DFT results

Task: estimate the r2SCAN+rVV10 result for HgGeS (Pmmn, No. 59).
Answer: incompressibility 23 GPa

Q: What does r²SCAN give for Bi3NbO7 (C2221)?
A: The incompressibility is 118 GPa.